| crystal | symmetry | method | remark | ΔEf [eV atom⁻¹] | measured |
|---|---|---|---|---|---|
| CdHgZn4S6 | P3m1 | PET-OMat-S (machine-learned potential) | - | -0.64 | - |
| Ba2RhCu2 | R-3m | PET-MAD-S 1.6 (machine-learned potential) | - | -0.13 | - |
| Pd3AgCu2 | P-3m1 | AM05 | doubtful: it includes the strain energy of another functional's geometry | -0.06 | - |
| AIS | P3m1 | PET-OMAD-S (machine-learned potential) | - | -0.40 | - |
| fluorite-type lutetium dihydride | Fm-3m | PET-OMat-S (machine-learned potential) | - | -0.70 | formation enthalpy = -0.719 eV/atom |
| YScZnIn | F-43m | HSE06 | doubtful: it includes the strain energy of another functional's geometry | -0.47 | - |
| Mg2SnGeN4 | I-4 | RPA@r2SCAN | - | -0.57 | - |
| PdAg2Sn4 | R-3m | LDA | doubtful: it includes the strain energy of another functional's geometry | -0.13 | - |
| La2Rh2AlSi | P4mm | r²SCAN | - | -0.92 | - |
| WVN2 | P-6 | rev-vdW-DF2 | doubtful: it includes the strain energy of another functional's geometry | -0.90 | - |
| In4SnO8 | C2/m | r2SCAN+D3(BJ) | - | -1.80 | - |
| Cd2In3GaO8 | R-3m | r²SCAN | - | -1.72 | - |
| Mg2TaN3 | C2/m | r2SCAN+D3(BJ)-ATM | - | -1.37 | - |
| CrMoNi8 | P4/m | WC | doubtful: it includes the strain energy of another functional's geometry | -0.07 | - |
| SrSnSe2 | R-3m | GGA-PBEsol | - | -1.21 | - |
| InGaAl2O6 | R3m | N12 | doubtful: it includes the strain energy of another functional's geometry | -2.27 | - |
| ordered BaS0.25Se0.75 | R-3m | LDA | - | -2.13 | - |
| Zr2Cu3Si | R-3m | HSE06 | doubtful: it includes the strain energy of another functional's geometry | -0.34 | - |
| ZrPtPb | F-43m | PET-OMat-S (machine-learned potential) | - | -0.73 | - |
| V2AgCu | P4mm | MS2 | doubtful: it includes the strain energy of another functional's geometry | 0.19 | - |
| Hf2TaC2 | R-3m | GGA-PBEsol | - | -0.78 | - |
| FeCu2Al4 | I4/mmm | GGA-PBEsol | - | -0.25 | - |
| AgCuZnSiS4 | I-4 | PET-OMAD-S (machine-learned potential) | - | -0.53 | - |
| K2HgBr2Cl2 | C2/m | SOGGA | doubtful: it includes the strain energy of another functional's geometry | -1.32 | - |